{"formula": "AgTlI2", "sg": "I4/mcm, no. 140", "case": "neutral I interstitial (I_i), supercell size: 32 atoms", "xc": "DFT (r2SCAN)", "max. displacement of host atoms [Å]": 1.425}
{"formula": "ZrRh3Ge2", "sg": "P63/mmc, no. 194", "case": "neutral interstitial O (O_i), supercell size: 36 atoms", "xc": "DFT (r2SCAN)", "max. displacement of host atoms [Å]": 0.256}
{"formula": "BaCaAu10", "sg": "Pmmm, no. 47", "case": "neutral Au interstitial (Au_i), supercell size: 24 atoms", "xc": "DFT (r2SCAN)", "max. displacement of host atoms [Å]": 0.526}
{"formula": "RbLiPbCl6", "sg": "P312, no. 149", "case": "neutral Cl interstitial (Cl_i), supercell size: 27 atoms", "xc": "DFT (r2SCAN)", "max. displacement of host atoms [Å]": 2.109}